First-principles data

GGA-PBE gives ordered Sn0.5Si0.5O2 (space group No. 65) (+0.5% isotropic strain within the (010) plane) a directionally averaged hole effective mass (harmonic mean) of 1.414 m0. r²SCAN predicts that Mo1 O5 Zr1 (space group No. 107) (remark: doubtful) has a directionally averaged hole effective mass (harmonic mean) of 1.556 m0. GGA-PBEsol gives O2 Si1 (space group No. 227) (uniaxial strain ∥ [001]: +3.6%, transverse dimensions constant) (remark: doubtful) a directionally averaged hole effective mass (harmonic mean) of 1.401 m0. GLLB-SC gives ordered In0.25Al0.75P0.5As0.5 (space group No. 25) a directionally averaged hole effective mass (harmonic mean) of 0.319 m0. revPBE predicts that In1 N3 Sc2 (space group No. 164) (under an applied pressure of 3 GPa) has a directionally averaged hole effective mass (harmonic mean) of 0.423 m0. LDA gives ordered Cd0.5Zn0.5S (space group No. 156) (+3% isotropic strain within the (0001) plane) a directionally averaged hole effective mass (harmonic mean) of 0.329 m0. GGA-PBEsol gives ordered In0.5Ga0.5P0.5As0.5 (space group No. 156) (uniaxial strain ∥ [0001]: -3%, transverse dimensions constant) (remark: doubtful: the gap is so narrow that the bands may be inverted) a directionally averaged hole effective mass (harmonic mean) of 0.130 m0. GGA-PBEsol predicts that GaBO2S (space group Ima2) has a directionally averaged hole effective mass (harmonic mean) of 3.275 m0.